With B2GP-PLYP-D3(BJ)//ωB97X-D3(BJ), we obtain for the polar dissociation of an isolated C₆HF₅ molecule to C₆F₅⁺ and H⁻ by electron impact (parent molecule: pentafluorobenzene) (remark: not checked against measurements; a ground state's spin is unsure) a thermochemical reaction threshold ΔE(0 K) of 14.25 eV. Calculations on the electron-induced loss of a singly charged oxygen cation from gas-phase ReO₂H leaving neutral Re(O)H and 2 free electrons with CCSD(T)//ωB97X-D3(BJ) (remark: not checked against measurements; a ground state's spin is unsure) yield a thermochemical reaction threshold ΔE(0 K) of 20.27 eV. With r²SCAN-D4//ωB97X-D3(BJ), we obtain for the gas-phase dissociative electron attachment e⁻ + Ta(NtBu)Br2 → Ta(NtBu)Br⁻ + Br (remark: not checked against measurements; includes a large, rough spin-orbit shift) a thermochemical reaction threshold ΔE(0 K) of 3.17 eV. Calculations on the gas-phase dissociative ionization e⁻ + SnCl(OEt) → Sn(OEt) + Cl⁺ + 2 e⁻ with ωB97M-V//ωB97X-D3(BJ) (remark: not checked against measurements) yield a thermochemical reaction threshold ΔE(0 K) of 17.18 eV. Calculations on the CrBr⁺ + Br + 2e⁻ channel in electron ionization of gaseous CrBr₂ with PBE0-D3(BJ)//ωB97X-D3(BJ) (remark: not checked against measurements) yield a thermochemical reaction threshold ΔE(0 K) of 11.42 eV. With B2GP-PLYP-D3(BJ)//ωB97X-D3(BJ), we obtain for the gas-phase dissociative ionization e⁻ + InH2Me → InHMe⁺ + H + 2 e⁻ (remark: not checked against measurements) a thermochemical reaction threshold ΔE(0 K) of 9.12 eV. Calculations on the gas-phase dissociative ionization e⁻ + BCl(OiPr) → B(OiPr)⁺ + Cl + 2 e⁻ with r²SCAN-D4//ωB97X-D3(BJ) (remark: not checked against measurements) yield a thermochemical reaction threshold ΔE(0 K) of 11.78 eV. With ωB97M-V//ωB97X-D3(BJ), we obtain for the HfH₂⁺ + O + 2e⁻ channel in electron ionization of gaseous Hf(O)H₂ (remark: not checked against measurements) a thermochemical reaction threshold ΔE(0 K) of 14.86 eV. With B2GP-PLYP-D3(BJ)//ωB97X-D3(BJ), we obtain for the gas-phase dissociative ionization e⁻ + FeF(CO)3 → FeF(CO)2⁺ + CO + 2 e⁻ (remark: not checked against measurements; a ground state's spin is unsure; spin-contaminated) a thermochemical reaction threshold ΔE(0 K) of 8.41 eV. Calculations on dissociative ionization of gaseous Ru(O₂CH)₂ to Ru(O₂CH)⁺ + O₂CH + 2e⁻ by electron impact with CCSD(T)//ωB97X-D3(BJ) (remark: not checked against measurements) yield a thermochemical reaction threshold ΔE(0 K) of 12.51 eV. With ωB97M-V//ωB97X-D3(BJ), we obtain for the gas-phase dissociative ionization e⁻ + AsMe2Ph → AsMePh⁺ + CH3 + 2 e⁻ (remark: not checked against measurements) a thermochemical reaction threshold ΔE(0 K) of 9.86 eV. With B2GP-PLYP-D3(BJ)//ωB97X-D3(BJ), we obtain for the gas-phase dissociative ionization e⁻ + SiCl2(thf) → SiCl(thf)⁺ + Cl + 2 e⁻ (thf: tetrahydrofuran) (remark: not checked against measurements) a thermochemical reaction threshold ΔE(0 K) of 9.94 eV.